Simulation summary

* monoclinic Ba2V3O9·H2O (Cm): r²SCAN+U (remark: the magnetic order is undecided) maximum on-site magnetic moment 0.71 μ_B, magnetisation μ0M 0.05 T, lowest energy among non-FM spin configurations, referenced to FM 0.0 meV per magnetic atom